DFT results

[r2SCAN] RbY3Pt8 in R3m: bulk modulus K = 154 GPa
[r2SCAN+rVV10] AlSb2Se2Br4 in P-1: rigidity modulus = 5 GPa, Young's modulus = 13 GPa